trigonal IrAl3 [P-3m1, #164] / r²SCAN / calculated density 7.517 g/cc / average nearest-neighbor distance 2.621 angstrom / unit cell dimension a 2.884 angstrom / cell parameter along the c axis 8.379 angstrom / average Ir-site bond length (12 nearest neighbors) 2.724 angstrom
trigonal Ge2As2Te5 [P-3m1, #164], -2.25% uniaxial strain along [11-20], other dimensions held / vdW-DF-cx / energy relative to the unstrained structure 4.624 meV atom⁻¹ / σ (uniaxial, tension positive) -2.480 GPa
trigonal SnGe3C2 [P3m1, #156], -1.6% biaxial strain in the (0001) plane / r2SCAN+D3(BJ) / electronic density of states near the Fermi level (within about 0.2 eV) 0.135 states/eV per atom
orthorhombic ZrTi3N2 [Imma, #74], at 2 GPa / PET-OMat-S (machine-learned potential) / atomic volume 13.3 Å^3/atom
orthorhombic CsAg2I3 [Immm, #71] / PBEsol / isotropic aggregate VS 1.154 km s⁻¹ / Debye temperature derived from elastic moduli 116.4 K
monoclinic Cd2Ge2AsP3 [C2, #5], +2% uniaxial strain along [100] / HSE06 / unit cell dimension a 12.62 angstrom / unit-cell parameter b 5.747 angstrom / cell parameter along the c axis 5.824 angstrom / calculated density 4.781 g/cc / average nearest-neighbor distance 2.413 angstrom / distance from arsenic to the closest atom in its first coordination shell 2.432 angstrom
rhombohedral Al8As5Sb3 [R3m, #160] / PBEsol+D3(BJ) / theoretical band gap 0.53 eV
Cd6MgSe3Te4 [R3m] / HSEsol / theoretical band gap 1.04 eV
tetragonal Ta7NbMo4 [I4/mmm, #139] / SevenNet-l3i5 (machine-learned potential) / atomic volume 17.4 Å^3/atom
BiInS3 [P21/m] / PBEsol / atomic volume 25.0 Å^3/atom
orthorhombic La3Zn2Ga [Cmmm, #65] / PET-OMat-S (machine-learned potential) / atomic volume 26.7 Å^3/atom
orthorhombic MgLuNO [Pmma, #51] / r²SCAN / theoretical band gap 1.74 eV
L21 TaFe2Al, +0.8% biaxial strain in the (110) plane / EAM (force field) / atomic volume 13.7 Å^3/atom
rhombohedral InGaP2 [R3m, #160] / GFN1-xTB (tight binding) / atomic volume 24.1 Å^3/atom
tetragonal MgTlSb [P4/nmm, #129] / PET-OMAD-S (machine-learned potential) (remark: without LO-TO splitting) / highest optical phonon frequency at Γ 225 1/cm
tetragonal BaMgSi3 [I-4m2, #119] / PBEsol / E_form -0.23 eV per atom